Calculated properties

compound; system; method; remark; result
CHC(CH)O* dissociation into CHCO* and CH* on Ru(101̄5); -; r2SCAN+rVV10//rev-vdW-DF2; not checked against measurements; reaction energy for separately adsorbed reactants and products -0.62 eV
CH₃C(O)₂CHC(CH₃)O* dissociation into CH₃C(CH)O* and CH₃C(O)O* on Rh(111); -; r2SCAN+rVV10//rev-vdW-DF2; "not checked against measurements; the slab's lower magnetic state isn't used"; reaction energy for separately adsorbed reactants and products -1.46 eV
methylated amorphous SiO₂ with 2.8 × 10¹⁴ Si-CH₃/cm² and 1.4 × 10¹⁴ OH/cm² (SiOCH model); reaction OH* + benzotriazole → C6H4N3* + H2O, 1.45 nm² surface unit cell; HSE06-D3(BJ)//r2SCAN+rVV10; "not checked against measurements; one patch of a glass that a learned potential made; the slab may have a lower form"; "ΔE, separated reactants → adsorbed products -0.01 eV; net reaction energy with reactants and products at infinite separation 0.25 eV; ΔE_des (gaseous product) 0.26 eV"
reaction Mo(PhMe)2* → Mo(cyclo[C(CH2)CHCHCHCHCH])(PhMe)* + H* on Mo(110); -; rev-vdW-DF2; this method puts whole depositions too far uphill; reaction energy for separately adsorbed reactants and products -3.57 eV
a-Si₃N₄ surface bearing 4.3 NH₂ groups and 4.3 NH groups per nm²; "reaction N-H* + MoCp2H2 → N-MoH(C5H5)2* + H2 (MoCp2H2 = bis(cyclopentadienyl)dihydridomolybdenum) at a full inhibitor layer of acetylacetone (enol) (bound by Hacac + NH2* → C5H7O2* + NH3; 3.4 per nm²), less one molecule per cell,, 1.16 nm² surface unit cell"; r2SCAN+rVV10; "not checked against measurements; its edge-sharing tetrahedra may be unusually reactive; one patch of a glass that a learned potential made; the separated products may be too high; the slab has a lower form"; net reaction energy with reactants and products at infinite separation 0.99 eV
amorphous HfO₂ with 6.7 OH/nm²; "reaction O-H* + Hf(MeCp)2Me(OMe) → O-Hf(MeCp)2Me* + MeOH (Hf(MeCp)2Me(OMe) = methoxo(methyl)bis(methylcyclopentadienyl)hafnium) at a full inhibitor layer of butylphosphonic acid (bound by BuPO3H2 + OH* → PC4H10O3* + H2O; 3.3 per nm²), 1.19 nm² surface unit cell"; HSE06-D3(BJ)//r2SCAN+rVV10; "not checked against measurements; a spectator ligand has slipped on or left its metal; one patch of a glass that a learned potential made"; "ΔE, separated reactants → adsorbed products 2.25 eV; net reaction energy with reactants and products at infinite separation 1.81 eV"
organosilicate glass (SiCOH) with one methyl group to three Si (modelled as Si30C10O55H30); reaction Si-CH3 + H2O → Si-OH + CH4 of one molecule with one Si-CH3 bond, at one 1.83 Å bond picked for a low transition state, with the attacked Si bonded to 3 O and 1 C, and the leaving C to 3 H and 1 Si at angles of 110°, 111° and 112° to the bond; rev-vdW-DF2 on r2SCAN+rVV10 geometries; "the same calculation in r2SCAN+rVV10 missed its lab check on reaction energies; the glass is a bond-switching model"; overall reaction energy from the separated molecule and glass to the reacted glass and gaseous by-product (negative if exothermic) -1.20 eV
H loss from CHCHCHCHCHC* to give CHCHCCHCHC* and H* on Si-terminated C49-TiSi₂(021) (a axis shortest, b axis longest); -; RPBE//rev-vdW-DF2; "not checked against measurements; the surface itself rearranges"; reaction energy for separately adsorbed reactants and products -0.31 eV